First-principles data

Q: What does r2SCAN+U give for SrLa₃Ti₄O₁₂ [P1, #1]?
A: The Bader volume averaged over Sr sites is 15.7 Å³, the Bader volume averaged over La sites is 17.6 Å³, the Bader volume averaged over Ti sites is 7.5 Å³ and the Bader volume averaged over O sites is 12.5 Å³.